Task: estimate the r²SCAN result for CeRhSi (No. 62).
Answer: computed electronic band gap 0.11 eV

Q: What does r²SCAN+rVV10 give for AgZn<sub>2</sub>AlTe<sub>4</sub> (No. 121)?
A: The incompressibility is 51 GPa.

Q: What does r²SCAN give for Nb2Ni (I4/mcm)?
A: The smallest nickel–nickel separation d<sub>min</sub> is 2.43 Å and the minimum niobium–nickel bond distance d<sub>min</sub> is 2.63 Å.

Q: What does r²SCAN shifted to the HSE06 gap + SOC give for Cs2UO2F4 (C2/m)?
A: The index of refraction at 589 nm for light polarized 34° from the c-axis is 1.55, the b-axis refractive index at 589 nm is 1.57 and the n (λ = 589 nm, E at 35° to a) is 1.69.

Q: What does r²SCAN give for TiTaMnCo (No. 99)?
A: The minimum titanium–manganese bond distance d<sub>min</sub> is 2.59 Å, the minimum tantalum–manganese bond distance d<sub>min</sub> is 2.60 Å and the minimum titanium–cobalt bond distance d<sub>min</sub> is 2.61 Å.

Q: What does r²SCAN give for Nb3Au (P4/mmm)?
A: The interband contribution to ε<sub>2</sub> at 0.5 eV is 84, the interband contribution to ε<sub>2</sub> at 0.75 eV is 52, the interband contribution to ε<sub>2</sub> at 1 eV is 45, the interband contribution to ε<sub>2</sub> at 1.25 eV is 44, the interband contribution to ε<sub>2</sub> at 1.5 eV is 35 and the interband contribution to ε<sub>2</sub> at 2 eV is 24.

Q: What does r²SCAN give for Sr<sub>2</sub>Pd<sub>3</sub>Zn<sub>4</sub>Al (No. 115)?
A: The maximum ρλ over the transport axes is 21.1 ×10⁻¹⁶ Ω m².

Q: What does r²SCAN give for SrHf(BO<sub>3</sub>)<sub>2</sub> (No. 148)?
A: The computed direct band gap deformation potential ∂E<sub>g</sub>,dir/∂ln V is -2.05 eV and the B is 104 GPa.

Task: estimate the r²SCAN+rVV10 result for Fr<sub>2</sub>LiLuCl<sub>6</sub> (No. 225).
Answer: formation energy from the elements -2.49 eV atom⁻¹

Task: estimate the r²SCAN result for LaNi2As2 (P4/nmm).
Answer: ⟨q<sub>Bader</sub>⟩(La) 1.56 e, ⟨q<sub>Bader</sub>⟩(Ni) -0.13 e and ⟨q<sub>Bader</sub>⟩(As) -0.65 e

Task: estimate the r²SCAN result for PtCuAgAu (P4mm).
Answer: ⟨q<sub>Bader</sub>⟩(Pt) -0.38 e, ⟨q<sub>Bader</sub>⟩(Cu) 0.40 e, ⟨q<sub>Bader</sub>⟩(Ag) 0.23 e and ⟨q<sub>Bader</sub>⟩(Au) -0.25 e

Q: What does HSE give for Sr4Ti3IrO12 (P4/m)?
A: The computed electronic band gap is 1.55 eV.

Task: estimate the r²SCAN+rVV10 result for Ba<sub>2</sub>InSbO (No. 11).
Answer: average Bader volume per Ba atom 29.9 Å^3, average Bader volume per In atom 33.1 Å^3, average Bader volume per Sb atom 48.6 Å^3 and average Bader volume per O atom 18.0 Å^3

Task: estimate the HSE result for Ba2CuTeO6 (C2/m).
Answer: computed minimum direct band gap 3.47 eV and computed band gap in the presence of spin-orbit coupling 3.37 eV

Task: estimate the r²SCAN result for Zr<sub>2</sub>Se<sub>3</sub> (No. 15).
Answer: single-crystal elastic constant C44 68.6 GPa, single-crystal elastic constant C55 62.7 GPa, single-crystal elastic constant C66 50.1 GPa, single-crystal elastic constant C15 -21.4 GPa, single-crystal elastic constant C25 26.5 GPa and single-crystal elastic constant C35 -0.1 GPa

Task: estimate the r²SCAN result for Ca<sub>2</sub>LaScS<sub>4</sub> (No. 10).
Answer: abs. cross section per particle volume (small sphere in water, 400–700 nm) 13 μm²/μm³ and abs. cross section per particle volume (small sphere in water, 700–1350 nm) 31 μm²/μm³